DFT results

MACE-MPA-0 (machine-learned potential) run on manganese(II) telluride [P6_3/mmc, #194], biaxially strained by +1% in the (11-20) plane finished: energy relative to the unstrained cell = 0.739 meV/atom, mean in-plane stress, positive in tension = 0.495 GPa
MACE-MPA-0 (machine-learned potential) run on titanium monosilicide [Cmmm, #65], [010] axis strained uniaxially by +2% finished: energy relative to the unstrained cell = 0.851 meV/atom, uniaxial stress, positive in tension = 1.020 GPa
PET-MAD-S 1.6 (machine-learned potential) run on SnBaCs2I6 [P4/m, #83], biaxially strained by +0.5% in the (001) plane finished: energy relative to the unstrained cell = 0.220 meV/atom, mean in-plane stress, positive in tension = 0.136 GPa
DFT-LDA run on Sn4Ge7Si [P3m1, #156], biaxially strained by -0.8% in the (0001) plane (remark: doubtful) finished: energy relative to the unstrained cell = 1.560 meV/atom